Simulation summary

An In atom (bonded to 6 O; 3.74 Å from the defect) at interstitial H (charge +1; as a hydroxyl; nearest metals Ga at 2.3 Å, Ga at 2.4 Å, Ga at 2.5 Å, Ga at 2.8 Å and Ga at 3.4 Å) in amorphous InGaO_x (In/Ga = 1/5) was studied in HSE06 on r²SCAN geometries (remark: such values missed their lab check, which had only other elements; a learned potential made the glass; includes a lasting rearrangement of the glass; the sign means little, as η is near 1), where its nuclear quadrupole interaction constant C_Q(¹¹⁵In) equals 111 MHz.
An In atom (bonded to 6 O at 2.16 to 2.25 Å) in a-InGaZnO (In:Ga:Zn = 4:2:3) (quenched sample no. 5, free of defects) was studied in HSE06 on r²SCAN geometries (remark: such values missed their lab check, which had only other elements; a learned potential made the glass), where its nuclear quadrupole interaction constant C_Q(¹¹⁵In) equals -96 MHz.
An In atom (bonded to 6 O at 2.11 to 2.34 Å) in a-InGaZnO (In:Ga:Zn = 2:2:1) (quenched sample no. 7, free of defects) was studied in HSE06 on r²SCAN geometries (remark: such values missed their lab check, which had only other elements; a learned potential made the glass), where its nuclear quadrupole interaction constant C_Q(¹¹⁵In) equals 154 MHz.
An In atom (bonded to 5 O; to 6 O without the defect; 3.39 Å from the defect) at an O vacancy (charge 0; the missing O was bonded to 3 In and 1 Ga; nearest metals In at 1.8 Å, Ga at 1.9 Å, In at 2.6 Å, In at 3.4 Å and In at 3.6 Å) in amorphous In-Ga-Zn oxide (In:Ga:Zn = 2:1:1) was studied in DFT (r2SCAN) (remark: such values missed their lab check, which had only other elements; a learned potential made the glass), where its nuclear quadrupole interaction constant C_Q(¹¹⁵In) equals -307 MHz and its electric field gradient asymmetry parameter equals 0.66.
An In atom (bonded to 5 O at 2.03 to 2.26 Å) in amorphous In-Ga-Zn oxide (In:Ga:Zn = 5:1:6) (defect-free, quenched sample 3) was studied in LAK on r²SCAN geometries (remark: such values missed their lab check, which had only other elements; a learned potential made the glass), where its nuclear quadrupole interaction constant C_Q(¹¹⁵In) equals 280 MHz.
An In atom (bonded to 6 O at 2.02 to 2.49 Å) in a-InGaZnO (In:Ga:Zn = 10:1:1) (quenched sample no. 1, free of defects) was studied in LAK on r²SCAN geometries (remark: such values missed their lab check, which had only other elements; a learned potential made the glass), where its nuclear quadrupole interaction constant C_Q(¹¹⁵In) equals -350 MHz.
An In atom (bonded to 6 O; 3.24 Å from the defect) at interstitial H (charge -1; as a hydroxyl; nearest metals In at 2.4 Å, Zn at 2.5 Å, Ga at 2.6 Å, Zn at 2.9 Å and In at 3.0 Å) in InGaZnO4 in the amorphous state was studied in HSE06 on r²SCAN geometries (remark: such values missed their lab check, which had only other elements; a learned potential made the glass; the structure isn't a minimum in HSE06; it may ionize in a larger cell; metals trap two of the electrons, and in HSE06 such forms are almost never as stable as charge +1; the sign means little, as η is near 1), where its nuclear quadrupole interaction constant C_Q(¹¹⁵In) equals -202 MHz.
An In atom (with a share of the trapped electrons; neighbours O at 2.10, 2.14, 2.19, 2.21 and 2.32 Å; nearest metal In at 3.00 Å; 2.23 Å from the defect) at an O vacancy (charge 0; the missing O was bonded to 3 In; nearest metals In at 1.8 Å, In at 2.2 Å, In at 2.3 Å, In at 2.8 Å and Ga at 3.8 Å) in amorphous InGaO_x (In/Ga = 3/1) was studied in DFT (r2SCAN) (remark: such values missed their lab check, which had only other elements; a learned potential made the glass), where its nuclear quadrupole interaction constant C_Q(¹¹⁵In) equals -164 MHz and its electric field gradient asymmetry parameter equals 0.42.
Within DFT (r2SCAN), an In atom (bonded to 6 O; 3.57 Å from the defect) at an O vacancy holding one H (charge +1; as H on metal; the missing O was bonded to 2 In and 1 Ga; nearest metals Ga at 1.6 Å, In at 2.2 Å, In at 2.6 Å, In at 3.2 Å and In at 3.6 Å) in a-InGaZnO (In:Ga:Zn = 3:1:1) (remark: such values missed their lab check, which had only other elements; a learned potential made the glass) is found to have a nuclear quadrupole interaction constant C_Q(¹¹⁵In) of -167 MHz and an electric field gradient asymmetry parameter of 0.24.
Within DFT (r2SCAN), an In atom (bonded to 6 O at 2.07 to 2.31 Å) in amorphous In-Ga-Zn oxide (In:Ga:Zn = 4:1:1) (defect-free, quenched sample 1) (remark: such values missed their lab check, which had only other elements; a learned potential made the glass) is found to have a nuclear quadrupole interaction constant C_Q(¹¹⁵In) of -202 MHz and an electric field gradient asymmetry parameter of 0.74.
An In atom (bonded to 5 O and 1 H; to 5 O without the defect; 2.32 Å from the defect) at interstitial H (charge -1; as H on metal; nearest metals Ga at 1.5 Å, In at 2.3 Å, Zn at 2.5 Å, Zn at 2.5 Å and Zn at 3.1 Å) in a-InGaZnO (In:Ga:Zn = 1:1:4) was studied in HSE06 on r²SCAN geometries (remark: such values missed their lab check, which had only other elements; a learned potential made the glass; usually not the lowest form at this charge; includes a lasting rearrangement of the glass), where its nuclear quadrupole interaction constant C_Q(¹¹⁵In) equals -147 MHz.
Within HSE06 on r²SCAN geometries, an In atom (bonded to 5 O; 3.06 Å from the defect) at interstitial H (charge -1; as H on metal; nearest metals Zn at 1.6 Å, Zn at 1.7 Å, Ga at 2.3 Å, Zn at 2.8 Å and In at 3.1 Å) in a-InGaZnO (In:Ga:Zn = 1:3:6) (remark: such values missed their lab check, which had only other elements; a learned potential made the glass; usually not the lowest form at this charge) is found to have a nuclear quadrupole interaction constant C_Q(¹¹⁵In) of -152 MHz.
An In atom (bonded to 5 O at 2.06 to 2.47 Å) in In2O3 in the amorphous state (quenched sample no. 3, free of defects) was studied in LAK on r²SCAN geometries (remark: such values missed their lab check, which had only other elements; a learned potential made the glass; the sign means little, as η is near 1), where its nuclear quadrupole interaction constant C_Q(¹¹⁵In) equals -221 MHz.
Within DFT (r2SCAN), an In atom (bonded to 6 O at 2.07 to 2.52 Å) in a-InGaZnO (In:Ga:Zn = 1:2:1) (quenched sample no. 2, free of defects) (remark: such values missed their lab check, which had only other elements; a learned potential made the glass) is found to have a nuclear quadrupole interaction constant C_Q(¹¹⁵In) of -210 MHz and an electric field gradient asymmetry parameter of 0.61.
An In atom (bonded to 5 O; 3.02 Å from the defect) at an O vacancy holding one H (charge +1; as H on metal; the missing O was bonded to 1 In and 3 Zn; nearest metals Zn at 1.9 Å, Zn at 2.0 Å, Zn at 2.1 Å, Zn at 2.7 Å and In at 3.0 Å) in amorphous In-Zn oxide (In:Zn = 1:1) was studied in DFT (r2SCAN) (remark: such values missed their lab check, which had only other elements; a learned potential made the glass; includes a lasting rearrangement of the glass), where its nuclear quadrupole interaction constant C_Q(¹¹⁵In) equals 158 MHz and its electric field gradient asymmetry parameter equals 0.28.
An In atom (bonded to 5 O; 3.80 Å from the defect) at an O vacancy holding one H (charge +1; as H on metal; the missing O was bonded to 3 In; nearest metals In at 2.1 Å, In at 2.2 Å, In at 2.9 Å, In at 3.5 Å and Zn at 3.6 Å) in amorphous InZnO_x (In/Zn = 1/5) was studied in LAK on r²SCAN geometries (remark: such values missed their lab check, which had only other elements; a learned potential made the glass), where its nuclear quadrupole interaction constant C_Q(¹¹⁵In) equals -204 MHz.
Within LAK on r²SCAN geometries, an In atom (bonded to 6 O at 2.11 to 2.35 Å) (the highest in coupling of 3 such) in amorphous In-Ga-Zn oxide (In:Ga:Zn = 5:1:3) (defect-free, quenched sample 1) (remark: such values missed their lab check, which had only other elements; a learned potential made the glass) is found to have a nuclear quadrupole interaction constant C_Q(¹¹⁵In) of 217 MHz.
An In atom (bonded to 5 O; 3.62 Å from the defect) at an O vacancy (charge +2; the missing O was bonded to 4 In; nearest metals In at 2.0 Å, In at 2.3 Å, In at 2.4 Å, In at 2.4 Å and Ga at 3.3 Å) in amorphous In-Ga-Zn oxide (In:Ga:Zn = 3:1:2) was studied in DFT (r2SCAN) (remark: such values missed their lab check, which had only other elements; a learned potential made the glass; includes a lasting rearrangement of the glass), where its nuclear quadrupole interaction constant C_Q(¹¹⁵In) equals -84 MHz and its electric field gradient asymmetry parameter equals 0.83.
Within LAK on r²SCAN geometries, an In atom (bonded to 4 O; 3.46 Å from the defect) at an O vacancy holding one H (charge +1; as H on metal; the missing O was bonded to 3 In; nearest metals In at 2.0 Å, In at 2.1 Å, In at 2.5 Å, Ga at 3.2 Å and In at 3.5 Å) in amorphous InGaO_x (In/Ga = 1/1) (remark: such values missed their lab check, which had only other elements; a learned potential made the glass) is found to have a nuclear quadrupole interaction constant C_Q(¹¹⁵In) of 294 MHz.
Within r²SCAN with semicore states, an In atom (bonded to 5 O at 2.09 to 2.23 Å) in amorphous InZnO_x (In/Zn = 1/2) (quenched sample no. 2, free of defects) (remark: such values missed their lab check, which had only other elements; a learned potential made the glass) is found to have a nuclear quadrupole interaction constant C_Q(¹¹⁵In) of 221 MHz.
An In atom (bonded to 6 O at 2.11 to 2.44 Å) in amorphous InGaO_x (In/Ga = 2/1) (quenched sample no. 2, free of defects) was studied in r²SCAN with semicore states (remark: such values missed their lab check, which had only other elements; a learned potential made the glass), where its nuclear quadrupole interaction constant C_Q(¹¹⁵In) equals -250 MHz.
An In atom (bonded to 5 O; 2.27 Å from the defect) at an O vacancy (charge +2; the missing O was bonded to 1 In and 2 Ga; nearest metals Ga at 2.3 Å, In at 2.3 Å, Ga at 2.8 Å, Ga at 3.2 Å and Ga at 3.2 Å) in a-InGaZnO (In:Ga:Zn = 1:3:2) was studied in HSE06 on r²SCAN geometries (remark: such values missed their lab check, which had only other elements; a learned potential made the glass), where its nuclear quadrupole interaction constant C_Q(¹¹⁵In) equals -170 MHz.
An In atom (with a share of the trapped electrons; neighbours O at 2.04, 2.18, 2.19 and 2.50 Å; nearest metal Ga at 2.94 Å; 4.62 Å from the defect) at an O vacancy holding one H (charge -1; as H on metal; the missing O was bonded to 2 In and 2 Ga; nearest metals In at 2.0 Å, In at 2.3 Å, Ga at 2.3 Å, Ga at 2.3 Å and In at 2.9 Å) in a-InGaZnO (In:Ga:Zn = 3:2:1) was studied in HSE06 on r²SCAN geometries (remark: such values missed their lab check, which had only other elements; a learned potential made the glass; it may ionize in a larger cell; metals trap two of the electrons, and in HSE06 such forms are almost never as stable as charge +1), where its nuclear quadrupole interaction constant C_Q(¹¹⁵In) equals 279 MHz and its electric field gradient asymmetry parameter equals 0.40.
An In atom (bonded to 6 O at 2.10 to 2.36 Å) in amorphous InZnO_x (In/Zn = 2/1) (quenched sample no. 2, free of defects) was studied in LAK on r²SCAN geometries (remark: such values missed their lab check, which had only other elements; a learned potential made the glass), where its nuclear quadrupole interaction constant C_Q(¹¹⁵In) equals 208 MHz.
An In atom (bonded to 6 O; 3.71 Å from the defect) at an O vacancy (charge 0; the missing O was bonded to 1 In and 2 Zn; nearest metals In at 1.7 Å, Zn at 1.7 Å, Zn at 2.6 Å, In at 3.5 Å and In at 3.6 Å) in amorphous InZnO_x (In/Zn = 5/1) was studied in LAK on r²SCAN geometries (remark: such values missed their lab check, which had only other elements; a learned potential made the glass; the sign means little, as η is near 1), where its nuclear quadrupole interaction constant C_Q(¹¹⁵In) equals -257 MHz.